crystal & space group & functional & remark & heat of formation [eV atom⁻¹] \\
\hline
BaCu$_2$Si & Pmmn, orthorhombic & r2SCAN & - & -0.29 \\
Mg$_2$Rh$_5$AlB$_2$ & P4/mbm, tetragonal & PET-OMAD-S (machine-learned potential) & - & -0.72 \\
BaCa3Rh8In4 & R-3m & PBEsol & - & -0.26 \\
Hf5NbIn2 & I4/mmm & PBEsol & - & -0.08 \\
Sc$_2$SbS & R3m, rhombohedral & mBEEF & doubtful: it includes the strain energy of another functional's geometry & -1.41 \\
MnPt$_4$Co$_2$Ni$_2$ & Immm, orthorhombic & SevenNet-0 (machine-learned potential) & - & -0.11 \\
Hg3Zn4Te7 & Cm & r2SCAN+D4 & doubtful: it includes the strain energy of another functional's geometry & -0.38 \\
Ag2Cu4As2Se3S5 & Cm & r2SCAN & - & -0.22 \\